Crystal	Space group	Functional	Result
AlCuZn2	I4/mmm	PET-OMAD-S (machine-learned potential)	shear modulus (VRH average) 19.59 GPa; VRH Young's modulus 55.58 GPa; C11 147.6 GPa; C12 110.5 GPa; C13 79.70 GPa; C33 189.2 GPa
Ge2K2O7Pb2	P-3	GGA-PBEsol	shear modulus (VRH average) 21.07 GPa; VRH Young's modulus 54.01 GPa; C11 89.54 GPa; C12 38.29 GPa; C13 18.68 GPa; C33 56.90 GPa
nadorite (ClO2PbSb)	-	GGA-PBEsol	shear modulus (VRH average) 26.41 GPa; VRH Young's modulus 68.83 GPa; Hill-averaged Poisson ratio 0.303; polycrystalline P-wave velocity 3.616 km s⁻¹; transverse elastic wave velocity in the polycrystal 1.922 km s⁻¹; Debye temperature derived from elastic moduli 242.1 K
CoCuRu	P-3m1	SevenNet-0 (machine-learned potential)	shear modulus (VRH average) 39.40 GPa; VRH Young's modulus 110.8 GPa; C11 317.5 GPa; C12 205.7 GPa; C13 118.4 GPa; C33 272.9 GPa
CaO6Ra2Se	Fm-3m	GGA-PBEsol	shear modulus (VRH average) 68.16 GPa; VRH Young's modulus 171.3 GPa; C11 205.8 GPa; C12 73.31 GPa; C44 69.48 GPa
Hf2S3Zr4	P-1	PET-MAD-S 1.6 (machine-learned potential)	shear modulus (VRH average) 65.68 GPa; VRH Young's modulus 168.6 GPa; maximum phonon frequency at Γ (simulation cell) 379.2 1/cm; mixing energy relative to Zr2S and Hf2S in the P-3m1 structure 3.765 meV per atom; Hill-averaged Poisson ratio 0.284; polycrystalline P-wave velocity 5.369 km s⁻¹
Ir4Rh3	I4/mmm	MACE-MPA-0 (machine-learned potential)	shear modulus (VRH average) 193.5 GPa; VRH Young's modulus 494.3 GPa; C11 652.1 GPa; C12 202.8 GPa; C13 265.1 GPa; C33 563.7 GPa
AgCd2GaSe4	I-42m	MACE-MPA-0 (machine-learned potential)	shear modulus (VRH average) 13.73 GPa; VRH Young's modulus 37.13 GPa; C11 55.37 GPa; C12 37.50 GPa; C13 36.45 GPa; C33 47.99 GPa